We ran r2SCAN molecular dynamics on the recoil ejection of Al from the surface of AlN(10-10) with one OH on each top Al and one H on each top N (kick along the outward normal to the Al atom, which has 4 Al-N bonds to the surface and lies 3.09 Å below the highest atom, 0.93 nm² cell at 0 K) (remark: not checked against measurements) and found that its outward E_kin of Al after escape (estimate for 24.74 eV recoil) is 0.09 eV.